Simulation summary

At the PBEsol+DMFT level, Cr1 La1 O4 (C2/c) shows a maximum PM-phase persistent d-shell moment of 0.950 Bohr magnetons, a largest unscreened (instantaneous) d-shell local moment of 1.795 Bohr magnetons and a quasiparticle mass enhancement of 2.328. At the PBEsol+DMFT level, FePt2B (Pnma) shows a maximum PM-phase persistent d-shell moment of 2.346 Bohr magnetons and a largest unscreened (instantaneous) d-shell local moment of 2.627 Bohr magnetons. At the PBEsol+DMFT level, Mn$_2$Ru$_4$SiGe (P4/mmm) (fixed Mn$_2$Co$_4$SiGe cell) shows a maximum PM-phase persistent d-shell moment of 2.943 Bohr magnetons and a largest unscreened (instantaneous) d-shell local moment of 3.221 Bohr magnetons. According to PBEsol+DMFT, Mo2Si (P-31m) has a maximum PM-phase persistent d-shell moment of 0.066 Bohr magnetons, a largest unscreened (instantaneous) d-shell local moment of 1.763 Bohr magnetons and a quasiparticle mass enhancement of 1.109. According to PBEsol+DMFT, CaLa$_2$RhO$_6$ (R-3) has a maximum PM-phase persistent d-shell moment of 0.805 Bohr magnetons and a largest unscreened (instantaneous) d-shell local moment of 1.403 Bohr magnetons. According to PBEsol+DMFT, Mn$_2$CrGeS$_6$ (R3) (+4.5% [0001] uniaxial strain, lateral dimensions fixed) has a maximum PM-phase persistent d-shell moment of 2.919 Bohr magnetons and a largest unscreened (instantaneous) d-shell local moment of 3.239 Bohr magnetons. At the PBEsol+DMFT level, Fe$_3$Pt$_2$Ni$_5$ (P4/mmm) shows a maximum PM-phase persistent d-shell moment of 2.405 Bohr magnetons and a largest unscreened (instantaneous) d-shell local moment of 2.701 Bohr magnetons. According to PBEsol+DMFT, HfRhIn$_5$ (P4/mmm) has a maximum PM-phase persistent d-shell moment of 0.026 Bohr magnetons, a largest unscreened (instantaneous) d-shell local moment of 1.115 Bohr magnetons and a quasiparticle mass enhancement of 1.019. At the PBEsol+DMFT level, LaCuCoP2 (I-4m2) shows a maximum PM-phase persistent d-shell moment of 0.209 Bohr magnetons, a largest unscreened (instantaneous) d-shell local moment of 1.377 Bohr magnetons and a quasiparticle mass enhancement of 1.252. According to PBEsol+DMFT, V$_4$AgAuS$_8$ (Cm) (at 3 gigapascals) has a maximum PM-phase persistent d-shell moment of 0.435 Bohr magnetons, a largest unscreened (instantaneous) d-shell local moment of 1.833 Bohr magnetons and a quasiparticle mass enhancement of 1.464. At the PBEsol+DMFT level, MnTiCl$_6$ (R-3) (strained +3.38% in shear between [11-20] and [0001]) shows a maximum PM-phase persistent d-shell moment of 4.849 Bohr magnetons and a largest unscreened (instantaneous) d-shell local moment of 4.865 Bohr magnetons. According to PBEsol+DMFT, Hf$_4$TiMo (Amm2) has a maximum PM-phase persistent d-shell moment of 0.279 Bohr magnetons, a largest unscreened (instantaneous) d-shell local moment of 1.698 Bohr magnetons and a quasiparticle mass enhancement of 1.101.